Simulation summary

1. the gas-phase dissociative ionization e⁻ + HfH2Cl → HfH2⁺ + Cl + 2 e⁻: CCSD(T)//ωB97X-D3(BJ) (remark: not checked against measurements) 0 K thermochemical threshold energy 12.46 eV
2. rutile tin dioxide (P42/mnm, #136), magnesium replacing tin, charge 0, spin 1, about C2v symmetry, nucleus: Sn with 6 O at 1.99 to 2.18 Å, 2.18 Å from the atom with the most spin, mean of 2 alike: DD-PBE0 on HSE06 geometries (remark: the isotropic part lacks core polarization) isotropic ¹¹⁹Sn hyperfine coupling constant A_iso 55.1 MHz, ¹¹⁹Sn dipolar hyperfine coupling T (A∥ = a_iso + 2T) 3.00 MHz
3. diamond cubic silicon, niobium at a substitutional site, charge -1, spin 1, about Td symmetry, nucleus: Si with 4 Si at 2.34 to 2.36 Å, 3.89 Å from the atom with the most spin, mean of 12 alike: DD-PBE0 on HSE06 geometries spin density integrated over the atom's Voronoi cell 0.016 electrons
4. unsupported (111) nanosheet comprising 5 cationic layers of m-HfO2 (P21/c), at +3% biaxial strain, bare: r2SCAN+rVV10 (remark: not checked against measurements) d_1,2 (cation layers numbered from the surface, mean of both surfaces) 2.732 angstrom, d_2,3 (cation layers numbered from the surface, mean of both surfaces) 2.747 angstrom
5. dissociative electron ionisation of an isolated BCl2(OH) molecule into BCl(OH)⁺, atomic chlorine and 2 outgoing electrons: ωB97M-V//ωB97X-D3(BJ) (remark: not checked against measurements) 0 K thermochemical threshold energy 12.14 eV
6. gas-phase formation of SiH3SiHCl2 and HN(CH3)2 from SiH3N(CH3)2 and SiH2Cl2 by silylation: CCSD(T)//ωB97X-D3(BJ) (remark: not checked against measurements) singlet TS enthalpy relative to isolated reactants (T = 298 K) 141.2 kJ mol⁻¹
7. tetragonal P42/nmc Hf0.5Zr0.5O2 with Al and P substituting 9.38% and 9.38% of the cations, respectively, stress-free, one quasi-random Hf13Zr13Al3P3O64 cell: r2SCAN+rVV10 (remark: this method missed its lab check; the tetragonal cell is distorted, and is tetragonal only on average) mean strain-clamped static permittivity, electronic plus ionic 24.7, minimum principal static dielectric constant (clamped, constant strain) 19.4, intermediate principal low-frequency dielectric constant at constant strain, ionic plus electronic 25.5, highest principal component of the static clamped-strain permittivity 29.1
8. non-crystalline SiO2 carrying 4.1 OH per nm² of surface, O atom (in C8H11O2Si; bonded to C and Si; accepting an H bond from O) of the adsorbed product of the step O-H* + SiPh(OMe)3 → O-SiPh(OMe)2* + MeOH, coverage 0.69 per nm²: HSE06 ΔSCF on r2SCAN+rVV10 geometries (remark: not checked against measurements; one small patch, and a learned potential made the glass; the surface is metastable, as it has a lower form; the product may have lower forms) core-level O 1s binding-energy shift (relative to O bonded to C and Si in gaseous SiPh(OMe)3) 0.58 eV
9. gaseous CoCp(chd), chd: 1,3-cyclohexadiene: PBE0-D3(BJ) permanent dipole moment 0.43 D, highest occupied molecular orbital (HOMO) energy -5.69 eV, calculated frontier orbital energy gap 5.39 eV, zero-point correction 552.2 kJ mol⁻¹, absolute entropy at 298 K (standard state) 416 J/(mol K), harmonic vibrational frequency of the most intense IR band 3024 1/cm
10. bcc niobium, palladium at a substitutional site: DFT-r2SCAN (remark: the same calculation in PBEsol missed its lab check) diagonal component of the isotropic elastic dipole tensor, P11 = P22 = P33 (positive for lattice expansion) -4.5 eV
11. bare W(110) versus amorphous Si3N4 with 4.3 NH2 and 4.3 NH per nm², initial uptake of MoCl5 after the inhibitor 1,3-diisopropylimidazol-2-ylidene (100 Pa; a layer with a one-molecule gap in each cell wherever it stays), precursor at 10 Pa: transition-state theory on optB88-vdW//r2SCAN+rVV10 (no better than guessing on published processes) (remark: r2SCAN+rVV10 missed its lab check on sticking probabilities; first steps on ideal surfaces, not a film's selectivity; one patch of a glass that a learned potential made; the slab has a lower form; this approach missed its lab check on selectivity; uptake on Si3N4 may be too high; uptake on W(110) is rough) log10 of the uptake rate ratio of W(110) to Si3N4 at 250 °C 0.0, log10 of the uptake rate ratio of W(110) to Si3N4 at 400 °C 0.0, log10 of the uptake rate ratio of W(110) to Si3N4 at 550 °C 0.4
12. gas-phase reaction Pt(C5Me5)2 → Pt(C5Me5) + C5Me5: r2SCAN-D4//PBE0-D3(BJ) (remark: not checked against measurements) bond-breaking enthalpy at 298 K 303.7 kJ mol⁻¹
13. Au1 Ca1 (Cmcm, #63), r2SCAN structure, axes a < c < b: DFT-r2SCAN ⟨vF⟩ 6.79 ×10⁵ m/s
14. CH3CH2CH2(ads) → CH3CH2CH(ads) + H(ads) on the Ru(10-11) surface: optB88-vdW//rev-vdW-DF2 (remark: the same calculation in rev-vdW-DF2 missed its lab check) activation energy from the adsorbed reactant 0.44 eV
15. gaseous AlH2(OtBu), name: (tert-butoxo)dihydridoaluminium: ωB97M-V without VV10//ωB97X-D3(BJ) total dipole moment 1.21 D
16. Si-on-Pt antisite defect 4.0 Å under the Si-terminated (011) face of PtSi, axes b < a < c: r2SCAN+rVV10 on rescaled rev-vdW-DF2 geometries (remark: the same calculation in rev-vdW-DF2 missed its lab check on pure metals) substitution energy of Si for Pt relative to bulk Si and bulk Pt 3.11 eV
17. bare Mo(110), C atom (in C5MoO5; bonded to O and Mo; one of 2 alike) of the adsorbed product of the step Mo(CO)6 → Mo(CO)5* + CO*, coverage 0.89 per nm²: RPBE ΔSCF on r2SCAN+rVV10 geometries (remark: its lab check passed, but had no case like this; the product may have lower forms) EB(C 1s) (EF = 0, calibrated to one experimental line) 285.60 eV
18. Ge(110) surface with all other sites capped by H, gain peak (mostly the Ge-H stretch of GeH bonded to three Ge) in the infrared difference spectrum (after less before, reacting groups only, field normal to the surface, 20 cm-1 line width) of the step SiH2Cl2(g) → SiHCl2* + H* (at two bonded surface atoms (bare Ge and bare Ge)), 1.4 nm² cell: r2SCAN+rVV10 (remark: the product may have lower forms) wave number (harmonic) 2063 1/cm
19. gas-phase ligand exchange NiCp2 + Al(CH3)3 → Ni(CH3)Cp + Al(CH3)2Cp: transition-state theory with Eckart tunneling on ωB97M-V//ωB97X-D3(BJ) (remark: not checked against measurements; one step's saddle wasn't found in DFT) log₁₀ of the second-order rate constant (cm³ molecule⁻¹ s⁻¹) in the infinite-pressure limit at 100 °C -22.7, log₁₀ of the second-order rate constant (cm³ molecule⁻¹ s⁻¹) in the infinite-pressure limit at 200 °C -19.5, log₁₀ of the second-order rate constant (cm³ molecule⁻¹ s⁻¹) in the infinite-pressure limit at 300 °C -18.2, log₁₀ of the second-order rate constant (cm³ molecule⁻¹ s⁻¹) in the infinite-pressure limit at 400 °C -17.5
20. GaN (gallium nitride) (P63mc, #186), 1/3[1-100](0001) slip, in the glide set, with 10×10²⁰ free electrons per cm³: DFT-r2SCAN (remark: not checked against measurements) γ_usf with in-plane atomic positions held fixed and relaxation along the plane normal 1878 mJ/m², position of the unstable stacking fault as a fraction of the slip vector (normal relaxation only) 0.5, τ_max (relaxed only along the normal) 32.89 GPa, GSFE at full slip (normal relaxation only) 35.2 mJ/m²
21. bare (111) face of platinum, inhibitor layer of 3-hexyne (bound by hexyne → C6H9* + ½ H2), 1.67 nm² cell, 0.6 molecules per nm²: r2SCAN+rVV10 A_vdW/A_surface, with A_vdW the area covered by the molecules' van der Waals spheres 0.21, diameter of the widest gap between adsorbed molecules 9.1 angstrom, average adsorbate height above the surface (to the top atom of each molecule) 4.6 angstrom
22. gas-phase reaction GaMe2 → GaMe + Me: a collision-limit estimate on PBE0-D3(BJ) (remark: not checked against measurements) upper limit of log10 k∞ (k∞ in s⁻¹) at 200 °C 0.7, upper limit of log10 k∞ (k∞ in s⁻¹) at 300 °C 3.6, upper limit of log10 k∞ (k∞ in s⁻¹) at 400 °C 5.5
23. Cu (Fm-3m), W-C pair (W on Cu's site and interstitial C), 108-site supercell, 4.09 Å apart, sharing 1 host neighbour, C beside 6 Cu: RPBE on rescaled r2SCAN geometries (remark: not checked against measurements) binding energy (positive for attraction) 0.048 eV
24. hydroxylated α-Al2O3 (0001) facet with bridge-bonded OH at a surface concentration of 15.3/nm², Si atom (bonded to 2 H and 2 I, and to O of the surface) of intact adsorbed SiH2I2, coverage 0.73 per nm²: r2SCAN ΔSCF on r2SCAN+rVV10 geometries (remark: not checked against measurements) Si 2p3/2 CLS (reference: Si bonded to 2 H and 2 I in SiH2I2 gas) -2.13 eV, initial-state contribution to the Si 2p3/2 core-level shift relative to Si bonded to 2 H and 2 I in gas-phase SiH2I2 -1.27 eV, ΔBE_final(Si 2p3/2) (screening term, vs Si bonded to 2 H and 2 I in gas-phase SiH2I2) -0.86 eV
25. strontium- and hafnium-codoped wurtzite GaN, with 4.17% and 4.17% of cation sites occupied, respectively, stress-free, one quasi-random Ga44Sr2Hf2N48 cell: DFT-PBEsol (remark: the same calculation in r2SCAN+rVV10 missed its lab check) ε∞,⊥ 6.07, out-of-plane optical dielectric constant (parallel to c) 6.29
26. thermal ALD of Mo3Si on Si-terminated Mo3Si(110) from MoCl4, then SiH4, then H2, doses: 10 Pa for 2 s then 100 Pa for 10 s then 100 Pa for 10 s, with 5 s purges: a mean-field microkinetic model on r2SCAN+rVV10//rev-vdW-DF2 (worse than guessing on published processes) (remark: this model missed its lab check; some by-products' volatility is assumed; self-limited growth, off the film's composition; the amount may depend on the film's assumed reach) net Mo deposition per ALD cycle at 300 °C 26 atoms/nm², net Si deposition per ALD cycle at 300 °C 52 atoms/nm², net Mo deposition per ALD cycle at 400 °C 26 atoms/nm², net Si deposition per ALD cycle at 400 °C 52 atoms/nm²
27. pair of neutral Y and Ir atoms in vacuum, lowest electronic state found, the interaction energy over the bare nuclei's repulsion: scalar-relativistic r2SCAN (remark: not checked against measurements) screening function φ(0.8 Å) 0.0117, screening function φ(0.9 Å) 0.00789, screening function φ(1 Å) 0.00528
28. pair of neutral Al and Hf atoms in vacuum, lowest electronic state found, spin-unrestricted: scalar-relativistic r2SCAN (remark: spin-contaminated, so the true ground state's may differ) number of unpaired electrons (nα − nβ) at r = 2.2 Å 3, number of unpaired electrons (nα − nβ) at r = 2.4 Å 3
29. C2 Lu2 Re1 (Pnma, #62), r2SCAN structure, axes b < a < c: DFT-HSE06 specific Sharvin conductance, (001) plane 0.206 ×10¹⁵ S/m², specific Sharvin conductance, (100) plane 0.313 ×10¹⁵ S/m², specific Sharvin conductance, (010) plane 0.301 ×10¹⁵ S/m², specific Sharvin conductance, (110) plane 0.325 ×10¹⁵ S/m², specific Sharvin conductance, (101) plane 0.278 ×10¹⁵ S/m², specific Sharvin conductance, (011) plane 0.305 ×10¹⁵ S/m²
30. a-In–Ga–Zn–O with cation ratio In:Ga:Zn = 1:3:6, O atom (bonded to 2 Ga and 1 Zn; 2.89 Å from the defect) at an O vacancy holding one H (charge +1; as H on metal; the missing O was bonded to 2 Ga and 1 Zn; nearest metals Ga at 1.8 Å, Zn at 2.3 Å, Ga at 2.3 Å, Zn at 3.1 Å and Ga at 3.1 Å): LAK on r2SCAN geometries (remark: such values missed their lab check; a learned potential made the glass) ¹⁷O quadrupole coupling constant (C_Q) 5.09 MHz
31. diamond (carbon), tin at a substitutional site, neutral, 1e20 defects/cm³, 300 K, relaxation-time approximation: PBEsol (partly with r2SCAN force constants) + T-matrix and Boltzmann transport (remark: the same calculation in r2SCAN missed its lab check; from a small supercell, whose images affect the defect strongly) cut-off frequency below which phonon modes account for 50% of the lattice heat conduction 13 THz, cutoff phonon mean free path for 50% accumulation of κ_lat 120 nm
32. bare CoSi2(111) slab whose topmost trilayer is Si–Co–Si, surface Si atom (bonded to 3 Co and 2 Si, and to Cl and Mo of the adsorbate; 0.1 Å above the adsorbate-free surface's top heavy atom) beside intact adsorbed MoO2Cl2, coverage 0.91 per nm²: r2SCAN+rVV10 (remark: partly dissociated, with a bond stretched by over 18%) shortest Si–Co bond length 2.19 angstrom, longest Si–Co bond 2.36 angstrom, minimum Si–Si bond length 2.58 angstrom, largest bonded Si–Si distance 2.59 angstrom, silicon–chlorine bond distance to the adsorbate 2.15 angstrom, silicon–molybdenum bond distance to the adsorbate 2.57 angstrom